Task: estimate the MACE-MPA-0 (machine-learned potential) result for NaSr₂AcSe₄ (space group P2/m, #10).
Answer: isotropic shear modulus μ (Hill approximation) 24.93 GPa, VRH-averaged elastic modulus E 61.95 GPa, highest phonon frequency at q = 0 for the cell used in the calculation 165.6 cm^-1, Poisson's ratio (Voigt–Reuss–Hill average) 0.243, polycrystalline P-wave velocity 3.846 km s⁻¹ and transverse elastic wave velocity in the polycrystal 2.242 km s⁻¹

Q: What does MACE-MPA-0 (machine-learned potential) give for Sr₂Pb₃GeSb₃As (space group Cm, #8)?
A: The isotropic shear modulus μ (Hill approximation) is 14.75 GPa, the VRH-averaged elastic modulus E is 37.98 GPa, the highest phonon frequency at q = 0 for the cell used in the calculation is 141.3 cm^-1, the E_mix (ref. Sr₂Ge₄Sb₃As and Sr₂Pb₄Sb₃As, both Cm) is 2.353 meV per atom, the Poisson's ratio (Voigt–Reuss–Hill average) is 0.288 and the polycrystalline P-wave velocity is 2.744 km s⁻¹.

Task: estimate the SevenNet-0 (machine-learned potential) result for FeGa (space group Pm3̄m, #221).
Answer: isotropic shear modulus μ (Hill approximation) 37.94 GPa, VRH-averaged elastic modulus E 102.3 GPa, elastic constant C11 128.2 GPa, elastic constant C12 105.0 GPa, elastic constant C44 79.06 GPa and Poisson's ratio (Voigt–Reuss–Hill average) 0.349

Task: estimate the PET-OMAD-S (machine-learned potential) result for HgBe2S2Se (space group R3m).
Answer: isotropic shear modulus μ (Hill approximation) 32.02 GPa, VRH-averaged elastic modulus E 83.18 GPa, elastic constant C11 95.13 GPa, elastic constant C12 42.58 GPa, elastic constant C13 47.95 GPa and elastic constant C33 180.6 GPa

Q: What does PET-MAD-S 1.6 (machine-learned potential) give for Ca2BiI (space group R-3m)?
A: The isotropic shear modulus μ (Hill approximation) is 15.13 GPa, the VRH-averaged elastic modulus E is 37.81 GPa, the elastic constant C11 is 47.04 GPa, the elastic constant C12 is 16.32 GPa, the elastic constant C13 is 15.02 GPa and the elastic constant C33 is 40.27 GPa.

Task: estimate the PBEsol result for HfTi₂Ru₃Fe₃Ge₃ (space group Imm2, #44).
Answer: isotropic shear modulus μ (Hill approximation) 113.3 GPa, VRH-averaged elastic modulus E 292.6 GPa, highest phonon frequency at q = 0 for the cell used in the calculation 302.0 cm^-1, E_mix (ref. TiRuFeGe and HfRuFeGe, both F4̄3m) 7.021 meV per atom, Poisson's ratio (Voigt–Reuss–Hill average) 0.291 and polycrystalline P-wave velocity 6.159 km s⁻¹

Task: estimate the PBEsol result for Ba₄AsBrCl₄ (space group Cm, #8).
Answer: isotropic shear modulus μ (Hill approximation) 11.93 GPa, VRH-averaged elastic modulus E 30.71 GPa, highest phonon frequency at q = 0 for the cell used in the calculation 186.4 cm^-1, E_mix (ref. Ba₄AsBr₅ and Ba₄AsCl₅, both Immm) 2.991 meV per atom, Poisson's ratio (Voigt–Reuss–Hill average) 0.288 and polycrystalline P-wave velocity 3.189 km s⁻¹

Task: estimate the PET-OMAD-S (machine-learned potential) result for TaRhIr₂ (space group P4/mmm, #123).
Answer: isotropic shear modulus μ (Hill approximation) 186.4 GPa, VRH-averaged elastic modulus E 462.5 GPa, elastic constant C11 487.1 GPa, elastic constant C12 200.3 GPa, elastic constant C13 205.3 GPa and elastic constant C33 479.8 GPa

Task: estimate the MACE-MPA-0 (machine-learned potential) result for Hf₂Ti₂Ru (space group R3̄m, #166).
Answer: isotropic shear modulus μ (Hill approximation) 46.25 GPa, VRH-averaged elastic modulus E 124.3 GPa, elastic constant C11 189.4 GPa, elastic constant C12 108.0 GPa, elastic constant C13 99.28 GPa and elastic constant C33 206.4 GPa

Q: What does PET-OMat-S (machine-learned potential) give for AgMg₂GaS₄ (space group I4̄2m, #121)?
A: The isotropic shear modulus μ (Hill approximation) is 18.75 GPa, the VRH-averaged elastic modulus E is 50.66 GPa, the elastic constant C11 is 73.33 GPa, the elastic constant C12 is 49.16 GPa, the elastic constant C13 is 49.44 GPa and the elastic constant C33 is 68.31 GPa.

Task: estimate the MACE-MPA-0 (machine-learned potential) result for HfZr3Mo4N4 (space group I4mm).
Answer: isotropic shear modulus μ (Hill approximation) 120.6 GPa, VRH-averaged elastic modulus E 315.6 GPa, elastic constant C11 485.6 GPa, elastic constant C12 165.5 GPa, elastic constant C13 177.0 GPa and elastic constant C33 457.2 GPa

Task: estimate the SevenNet-0 (machine-learned potential) result for KSrNb₂O₆ (space group P4/mmm, #123).
Answer: isotropic shear modulus μ (Hill approximation) 83.54 GPa, VRH-averaged elastic modulus E 215.3 GPa, elastic constant C11 276.3 GPa, elastic constant C12 141.5 GPa, elastic constant C13 88.35 GPa and elastic constant C33 337.0 GPa